Calculated properties

Crystal; Space group; Case; Method; Remark; Electronic permittivity; measured
antifluorite Mg2Sn; Fm-3m; on the r2SCAN structure; HSE06; on the structure from r²SCAN; 15.7; electronic permittivity = 15.5